First-principles data

Within PBEsol at r2SCAN's lattice, the Si-Ge pair (Si_Y–Ge_Y) in bixbyite yttria (charge 0, C1 symmetry, local vibrational mode: the highest of 4, mainly a stretch of O-Si) (remark: its lab check passed, but had no case like this) is found to have a wave number within the harmonic approximation of 817 1/cm.

Within r2SCAN+rVV10, the band of the Mo-O stretch of O bonded to Mo and Zr (the lower in wavenumber of 2 such; one mode per cell) at the reacting site after the step MoO2Cl2 → MoO2Cl* + Cl* on bare (-111) surface of monoclinic ZrO2 (cell covering 1.3 square nanometres) (remark: such values missed their lab check in r2SCAN+rVV10; the product may have lower forms) is found to have a wave number (harmonic) of 845 1/cm.

The vacancy-Si pair (V_In–Si_In) in cubic indium(III) oxide (charge -2, C1 symmetry, local vibrational mode: the 4th highest of 4) was studied in r2SCAN meta-GGA (remark: its lab check passed, but had no case like this), where its wave number within the harmonic approximation equals 745 1/cm and its harmonic wavenumber for ²⁸Si → ³⁰Si isotopic substitution at the Si atom of the defect equals 740 1/cm.

Within r2SCAN+rVV10, the band of the bend of OH bonded to Si and Zr (one mode per cell) at the reacting site after the step Zr-O-H* + HfCl4 → Zr-O-HfCl3* + HCl (earlier: ZrCl4 binds at O-H and loses Cl as HCl, then H2O replaces the grafted group's Cl with OH, releasing HCl (three times)) on hydroxylated α-cristobalite SiO2(101) (single silanols, 4.9 OH/nm²) (cell covering 1.6 square nanometres) (remark: such values missed their lab check in r2SCAN+rVV10; the product may have lower forms) is found to have a wave number (harmonic) of 1099 1/cm.

The band of the C-H stretch of CH3 bonded to Si (the higher in wavenumber of 2 such; one mode per cell) at the reacting site after the step SiMe3* → SiMe2* + Me* (earlier: SiMe3(NMe2) dissociates at its bond to NMe2) on clean Ru(0001) surface (cell covering 1.0 square nanometres) was studied in DFT (PBEsol) (remark: such values missed their lab check in r2SCAN+rVV10; the product may have lower forms), where its wave number (harmonic) equals 2958 1/cm.

The H-La pair (H_i–La_Hf) in baddeleyite-type hafnia (charge +1, C1 symmetry, local vibrational mode: the highest of 2, mainly a stretch of O-H) was studied in r2SCAN meta-GGA (remark: rough, as the stretch pulls hard on its neighbours), where its wave number within the harmonic approximation equals 3498 1/cm, its harmonic wavenumber with deuterium substituted for the hydrogen atom of the defect equals 2542 1/cm and its harmonic vibrational frequency with ¹⁸O substituted for ¹⁶O at an O site 0.98 Å from the defect H atom equals 3487 1/cm.

B on Ge's site next to N on Ge's site in diamond-cubic Ge (Fd-3m) (at the measured lattice, charge 0, C3v symmetry, local vibrational mode: the 2nd highest of 3, 2-fold degenerate) was studied in r2SCAN meta-GGA, where its wave number within the harmonic approximation equals 545 1/cm, its harmonic wavenumber for a supercell of 64 lattice sites with single-k-point sampling equals 557 1/cm and its harmonic vibrational frequency with the defect's ¹⁴N replaced by ¹⁵N equals 528 1/cm.

The P-As pair (P_Te–As_Te) in sphalerite-type cadmium telluride (charge +2, C1 symmetry, local vibrational mode: the 4th highest of 5 found about its light atoms, mostly of atoms other than the defect's P) was studied in r2SCAN meta-GGA (remark: the defect has a further local mode, which wasn't calculated), where its wave number within the harmonic approximation equals 205 1/cm.